Simulation summary

r²SCAN+D4 run on orthorhombic AgIn2SbTe2 (No. 36) (remark: doubtful: it includes the strain energy of another functional's geometry) finished: formation energy = -0.2 eV per atom
HSE06 run on cubic ScPtPdIn (No. 216) (remark: doubtful: it includes the strain energy of another functional's geometry) finished: formation energy = -1.1 eV per atom